r²SCAN+rVV10 gives Si(111), each top Si atom capped by one F, after adsorption of 10.4 F nm⁻² (in-plane supercell area: 1.15 nm2) (remark: a rebuilt layer, which a real surface needn't reach; from a provisional projection) a back-bond strength as mean ICOHP before modification, Si–Si bonds that stay intact at surface Si bonding to 1 added F of -5.64 eV and a bond-averaged ICOHP for intact back bonds from surface Si with 1 added F to neighboring Si, after modification of -5.53 eV.